Calculations on OTa [Pm-3m] with G0W0 from r²SCAN yield a τ<sub>e</sub> at 2 eV (G₀W₀) of 4.5 fs, a G₀W₀ IMFP for 2 eV electrons of 2.0 nm, a G₀W₀ IMFP for 5 eV electrons of 1.0 nm, a τ<sub>h</sub> at 2 eV (G₀W₀) of 7.1 fs and a hole IMFP at 2 eV (G0W0) of 3.3 nm.

With r²SCAN+U, we obtain for Cu3MgO4 [P42/m] a density ρ of 5.74 g cm⁻³ and an energy above the lowest-energy combination of other phases of 95 meV/atom.

Calculations on Co<sub>7</sub>Ta<sub>6</sub> [R-3m] with r²SCAN, with independent particles yield a 193 nm k value of the film of 2.43 and a n<sub>film</sub>(193 nm) of 1.55.

With r²SCAN, we obtain for the (001) face of ordered Ta<sub>0.5</sub>Nb<sub>0.5</sub>O<sub>2</sub> [C2/m] an ionisation energy of 5.51 eV.